Simulation summary

## SiMe3(NHSiMe3) adsorbed on bare TiN(111), ending in Ti, coverage 0.68 per nm², reacted: split into Si2C6H13N (on Ti) and 6 × H (on Ti), 6 C-H bonds opened
vdW-DF2 results
remark: the same calculation in r2SCAN+rVV10 missed its lab check; other products may be lower
energy of reactive adsorption from the gas phase, negative for exothermic adsorption: -9.06 eV

## OH adsorbed on α-cristobalite SiO2(101) with 4.9 Cl per nm², coverage 0.61 per nm², reacted: its O on 1 Si, Cl came loose from the slab, and in the surface 1 Si-Cl bond opened
r²SCAN+rVV10 results
remark: not checked against measurements; other products may be lower
energy of reactive adsorption from the gas phase, negative for exothermic adsorption: -1.31 eV

## SiHCl3 on the bare (110) surface of rutile TiO2, coverage 0.87 per nm², reacted: split into SiHCl2 (on O and Ti) and Cl (on Ti), 1 Si-Cl bond opened
HSE06-D3//r²SCAN+rVV10 results
remark: not checked against measurements; depends on the slab's thickness; other products may be lower
energy of reactive adsorption from the gas phase, negative for exothermic adsorption: -2.29 eV

## Ta(NMe2)5 adsorbed on Ge(100)-(2×1), with one H on each dimer atom, coverage 0.78 per nm², reacted: TaC10H31N5 (with H from the surface, on Ge)
HSE06-D3//r²SCAN+rVV10 results
remark: not checked against measurements; other products may be lower
energy of reactive adsorption from the gas phase, negative for exothermic adsorption: -1.42 eV